Simulation summary

P on O's site in InGaZnO4 (space group P2/m) (Ga and Zn ordered in rows, charge +2, spin 1/2, on the O site with 2 Ga and 2 Zn at a mean 2.03 Å, about C1 symmetry, nucleus: Ga with 4 O at 1.85 to 2.18 Å and 1 P at 2.32 Å, 2.32 Å from the atom with the most spin) was studied in PBEsol on HSE06 geometries (remark: this charge is never the stable one), where its ⁶⁹Ga quadrupole coupling constant equals 22.6 MHz and its Voronoi spin population of the atom equals 0.025 electrons.

Within PBE0-D3(BJ)//ωB97X-D3(BJ), dissociative electron attachment to gas-phase WCl₂(OH) producing WCl₂⁻ and OH (remark: not checked against measurements; a ground state's spin is unsure) is found to have a thermochemical onset at 0 K of 2.98 eV.

Within transition-state theory on optB88-vdW//r²SCAN+rVV10, the reaction HfCl4 → HfCl3* + Cl* at a full inhibitor layer of butyltrihydroxysilane (bound by Si(nBu)(OH)3 → SiC4H11O3* + ½ H2; 5.4 per nm²), less one molecule per cell, on bare W(110) (1.48 nm² cell, gas at 10 Pa) (remark: not checked against measurements; from a constrained structure, not a true saddle; the inhibitors move aside, over an unknown barrier; the reference layer relaxed to a lower form; the top may be a constrained point on the way into the layer; with estimated vibrations) is found to have a log10 k_fwd (k_fwd in s⁻¹, adsorbed reactant) at 250 °C of -12.2.

Within PBEsol on HSE06 geometries, P(Si)-Oᵢ in alpha-quartz silica (charge 0, spin 1/2, about C2 symmetry, nucleus: O with 1 Si at 1.61 Å and 1 P at 1.65 Å, 2.14 Å from the atom with the most spin, mean of 2 alike) is found to have an a_iso(¹⁷O) of -12.1 MHz, a uniaxial hyperfine constant b of the oxygen-17 nucleus (A∥ = a + 2b) of -26.7 MHz, an oxygen-17 quadrupole coupling constant (QCC) of -6.06 MHz and a Voronoi spin population of the atom of 0.153 electrons.